Calculations on the etch step (*O)3SiCl + HF(g) + H2O(g) → (*O)2SiClF + *OH + H2O(g) (HF breaking the Si-O back bond, with H2O as the proton's relay) on α-cristobalite SiO2(101) with 4.9 Cl per nm² (1.63 nm² cell) with HSE06-D3(BJ)//r2SCAN+rVV10 with a CCSD(T) cluster correction (remark: r2SCAN+rVV10 missed its lab check on barriers; the product is barely a minimum) yield an E$_{a}$,rev (from adsorbed products) of 0.01 eV.
Calculations on the reaction OH* + CF3COOH → O2CCF3* + H2O (surface group's replacement) on hydroxylated MgO(111) with 13.1 bridging OH per nm² (0.91 nm² cell) with ωB97M-V//r2SCAN+rVV10 (remark: not checked against measurements; a barrierless path may exist; a higher saddle may lie on the way; a lower path may exist; the saddle covers only a later part of the step; the saddle covers only part of the step; the saddle may be that of another motion) yield an activation energy of the reverse reaction starting from an intermediate of 1.17 eV.
With rev-vdW-DF2//r2SCAN+rVV10, we obtain for the reaction Sb(CH3)3(g) → Sb(CH3)2* + CH3* (dissociative adsorption) at two atoms of one trimer (bare As and bare As) on clean (2×2)-reconstructed GaAs(111)B surface (1.66 nm² cell) (remark: r2SCAN+rVV10 missed its lab check on barriers; a lower path may exist; other bonds change too) a reverse activation barrier E$_{a}$(rev) of 1.32 eV.
Calculations on the reaction N-AlMe(OiPr)* + NH3 → N-Al(NH2)(OiPr)* + CH4 (co-reactant's ligand exchange; following N-H* + AlMe2(OiPr) → N-AlMe(OiPr)* + CH4; the grafted Al is bonded to one N and two NH2 of the surface) on β-Si3N4(0001) with 6.0 NH2 and 6.0 NH per nm² (1.50 nm² cell) with HSE06-D3(BJ)//r2SCAN+rVV10 (remark: r2SCAN+rVV10 missed its lab check on barriers; a lower path may exist) yield a back-reaction barrier (largest minimum-to-saddle climb) of 1.91 eV.